{"compound": "Cr₂NiTe₄", "space_group": "Fd3̄m", "method": "r2SCAN", "electronic density of states at the Fermi level N(E_F) [per eV per atom]": 0.60}
{"compound": "Fe₅NbTi₂B₂", "space_group": "P4/mbm", "method": "r2SCAN", "electronic density of states at the Fermi level N(E_F) [per eV per atom]": 0.42}
{"compound": "ScMnBa₂Te₅", "space_group": "Cmc2₁", "method": "r2SCAN+rVV10", "electronic density of states at the Fermi level N(E_F) [per eV per atom]": 0.27}
{"compound": "Pt₄TaCa₂Ge₃", "space_group": "P4̄m2", "method": "r2SCAN", "electronic density of states at the Fermi level N(E_F) [per eV per atom]": 0.64}